Computed values

Formula & Symmetry & Case & Theory & Remark & Result \\
\hline
AuCa$_{6}$Sb$_{2}$ & P-62m & - & r2SCAN+SOC & doubtful: the k-mesh, or the interpolation on it, may be too coarse & D(E) averaged from about 0.2 eV below to about 0.2 eV above E$_{F}$ 0.243 states/eV per atom \\
Ag2Al & P4/nmm & (100) surface, 8.6 Å film & HSE06 & - & D(E) averaged from about 0.2 eV below to about 0.2 eV above E$_{F}$ 0.268 states/eV per atom \\
Mg2Sc3Ni2 & Cmmm & - & PBEsol & - & D(E) averaged from about 0.2 eV below to about 0.2 eV above E$_{F}$ 0.845 states/eV per atom; spin polarization near the Fermi level 5.31 %; maximum atom-resolved spin moment 0.121 μB \\
platinum monoboride (PtB) & P-3m1 & (11-20) facet, 7.7 Å slab & PBEsol & - & D(E) averaged from about 0.2 eV below to about 0.2 eV above E$_{F}$ 0.267 states/eV per atom \\
PtSn$_{2}$NbS$_{8}$ & P2/m & atomically thin sheet, 1 ML & r2SCAN+D3(BJ) & doubtful & D(E) averaged from about 0.2 eV below to about 0.2 eV above E$_{F}$ 0.290 states/eV per atom \\
InCoIrSc & F-43m & (110) facet, 4.4 Å slab & r2SCAN & doubtful & D(E) averaged from about 0.2 eV below to about 0.2 eV above E$_{F}$ 0.578 states/eV per atom \\
W$_{3}$GeSi$_{5}$ & - & film, in (110) orientation,, thickness ~9 Å, Pt replacing the outermost Ge atoms & HSE06 & - & D(E) averaged from about 0.2 eV below to about 0.2 eV above E$_{F}$ 0.290 states/eV per atom \\
AgAu$_{2}$PdCa$_{4}$ & R-3m & (11-20) facet, 12.6 Å slab & PBEsol & - & D(E) averaged from about 0.2 eV below to about 0.2 eV above E$_{F}$ 0.650 states/eV per atom \\
ZnPt$_{2}$MgSr & I-4m2 & (100) facet, 4.2 Å slab & r2SCAN+SOC & - & D(E) averaged from about 0.2 eV below to about 0.2 eV above E$_{F}$ 0.292 states/eV per atom \\
Au6Ag2Ge & Cmmm & (010) surface, 7.0 Å film & r2SCAN & - & D(E) averaged from about 0.2 eV below to about 0.2 eV above E$_{F}$ 0.356 states/eV per atom \\
Co$_{2}$RhIr & I-4m2 & (100) facet, 3.6 Å slab & PBEsol & - & D(E) averaged from about 0.2 eV below to about 0.2 eV above E$_{F}$ 1.642 states/eV per atom; spin polarization near the Fermi level -30.84 %; maximum atom-resolved spin moment 1.919 μB \\
RhCu2In & I-4m2 & (100) surface, 7.8 Å film & r2SCAN & doubtful & D(E) averaged from about 0.2 eV below to about 0.2 eV above E$_{F}$ 0.504 states/eV per atom \\
silver(II,III) oxide (Ag$_{3}$O$_{4}$) & - & film, in (010) orientation,, thickness ~9 Å, S replacing the outermost O atoms & AM05 & - & D(E) averaged from about 0.2 eV below to about 0.2 eV above E$_{F}$ 0.459 states/eV per atom \\
FeHfB$_{4}$ & Cmmm & (110) facet, 11.1 Å slab & PBEsol & - & D(E) averaged from about 0.2 eV below to about 0.2 eV above E$_{F}$ 0.466 states/eV per atom \\
WNb$_{8}$ & I4/mmm & (110) facet, 6.9 Å slab & r2SCAN+SOC & - & D(E) averaged from about 0.2 eV below to about 0.2 eV above E$_{F}$ 1.181 states/eV per atom \\
MnFe4PtNi4 & P4mm & - & PBEsol & - & D(E) averaged from about 0.2 eV below to about 0.2 eV above E$_{F}$ 0.835 states/eV per atom; spin polarization near the Fermi level -7.90 %; polycrystalline shear modulus in the Voigt-Reuss-Hill approximation 109.1 GPa; Young's modulus (Voigt–Reuss–Hill average) 277.4 GPa; C$_{11}$ 394.8 GPa; C$_{12}$ 50.24 GPa \\
Cu$_{3}$NiSc$_{4}$ & P4/mmm & (110) facet, 6.7 Å slab & HISS & - & D(E) averaged from about 0.2 eV below to about 0.2 eV above E$_{F}$ 0.648 states/eV per atom \\
Ga$_{5}$Au$_{2}$ & - & film, in (001) orientation,, approximately 10 Å thick, indexed in the ordered unit cell, with Cu on the outermost Au sites & LDA & doubtful & D(E) averaged from about 0.2 eV below to about 0.2 eV above E$_{F}$ 0.288 states/eV per atom \\
ZnRh$_{5}$Mg$_{4}$ & P4/mmm & (110) facet, 4.3 Å slab & r2SCAN & - & D(E) averaged from about 0.2 eV below to about 0.2 eV above E$_{F}$ 1.354 states/eV per atom \\
SnNiCuAg & Ama2 & (100) facet, 8.7 Å slab & HSEsol & - & D(E) averaged from about 0.2 eV below to about 0.2 eV above E$_{F}$ 0.306 states/eV per atom \\
VCo3Ni4 & I4/mmm & (100) surface, 8.6 Å film & BEEF-vdW & doubtful & D(E) averaged from about 0.2 eV below to about 0.2 eV above E$_{F}$ 1.240 states/eV per atom; spin polarization near the Fermi level -54.51 %; maximum atom-resolved spin moment 1.898 μB \\
AlAg$_{5}$La$_{6}$ & - & film, in (010) orientation,, ~8 Å thick ({110} of the parent cubic lattice), outermost Ag replaced by Zn & PBEsol+D3(BJ) & doubtful & D(E) averaged from about 0.2 eV below to about 0.2 eV above E$_{F}$ 1.046 states/eV per atom \\
VNb$_{3}$ & Fm-3m & - & PBEsol & - & D(E) averaged from about 0.2 eV below to about 0.2 eV above E$_{F}$ 1.624 states/eV per atom; Fermi-surface average of v$_{F}$ 4.446 10⁵ m/s \\
Ga$_{3}$Co$_{4}$Ge & P4/mmm & - & PBEsol & - & D(E) averaged from about 0.2 eV below to about 0.2 eV above E$_{F}$ 0.553 states/eV per atom; spin polarization near the Fermi level 32.93 %; polycrystalline shear modulus in the Voigt-Reuss-Hill approximation 62.64 GPa; Young's modulus (Voigt–Reuss–Hill average) 169.6 GPa; C$_{11}$ 247.4 GPa; C$_{12}$ 169.3 GPa \\
InSrP & P4/nmm & (100) facet, 6.4 Å slab & TM & - & D(E) averaged from about 0.2 eV below to about 0.2 eV above E$_{F}$ 0.353 states/eV per atom \\
Ni$_{7}$Co$_{4}$Fe & P-1 & (001) facet, 12.0 Å slab & LDA & - & D(E) averaged from about 0.2 eV below to about 0.2 eV above E$_{F}$ 1.186 states/eV per atom; spin polarization near the Fermi level -72.89 %; maximum atom-resolved spin moment 2.716 μB \\
In$_{2}$CuNi$_{2}$ & - & film, in (11-20) orientation,, approximately 8 Å thick, indexed in the ordered unit cell, with Sn on the outermost In sites & HISS & - & D(E) averaged from about 0.2 eV below to about 0.2 eV above E$_{F}$ 0.418 states/eV per atom \\
GaPtNb$_{6}$ & I4/mmm & - & HSE12s & - & D(E) averaged from about 0.2 eV below to about 0.2 eV above E$_{F}$ 0.708 states/eV per atom \\
MgZrSn & P4/nmm & - & PBEsol & - & D(E) averaged from about 0.2 eV below to about 0.2 eV above E$_{F}$ 0.476 states/eV per atom; polycrystalline shear modulus in the Voigt-Reuss-Hill approximation 35.80 GPa; Young's modulus (Voigt–Reuss–Hill average) 94.02 GPa; C$_{11}$ 123.5 GPa; C$_{12}$ 96.92 GPa; C$_{13}$ 36.69 GPa \\
VSiSb & P4/nmm & (100) facet, 5.3 Å slab & LDA & doubtful & D(E) averaged from about 0.2 eV below to about 0.2 eV above E$_{F}$ 0.741 states/eV per atom \\
Ti4Nb2Mo & P-1 & (001) surface, 12.1 Å film & PBEsol & - & D(E) averaged from about 0.2 eV below to about 0.2 eV above E$_{F}$ 1.445 states/eV per atom \\
In$_{2}$Ir$_{3}$V & P4/mmm & - & rMS-RPBEl & - & D(E) averaged from about 0.2 eV below to about 0.2 eV above E$_{F}$ 0.670 states/eV per atom \\